Simulation summary

## amorphous SiO$_2$ surface bearing 4.1 OH groups per nm², reaction O-H* + HfCp2Cl2 → O-Hf(C5H5)2Cl* + HCl (HfCp2Cl2 = dichlorobis(cyclopentadienyl)hafnium) at a full inhibitor layer of (dimethylamino)trimethylsilane (bound by SiMe3(NMe2) + H* → SiC3H9* + C2H7N; 2.8 per nm²), less one molecule per cell,, surface cell area 1.45 nm²
r2SCAN+rVV10 results
remark: one patch of a glass that a learned potential made; the slab has a lower form
Bader charge of the reacting O atom at the transition state: -1.49 e
Bader charge of the reacting H atom at the transition state: 0.51 e
Bader charge of the reacting Hf atom at the transition state: 2.31 e
Bader charge of the reacting Cl atom at the transition state: -0.62 e